Computed values

tetragonal ScSbSe in No. 129, [001] axis strained uniaxially by +3%
functional: PBEsol
remark: without LO-TO splitting
top optical phonon: 262 cm⁻¹

trigonal intermetallic Cu₃Ir₄Pb₂ in No. 164
functional: HISS
volume: 15 Å³ per atom

monoclinic cesium gold aluminum fluoride (CsAuAlF₆) in No. 5
functional: PBEsol
energy of formation: -2.4 eV per atom

primitive-mixed CuAu CZTS, -2.4% equibiaxial strain in (001)
functional: HSEsol
theoretical smallest direct gap: 1.228 eV
energy relative to the unstrained cell: 6.760 meV/atom
mean in-plane stress, positive in tension: -2.444 GPa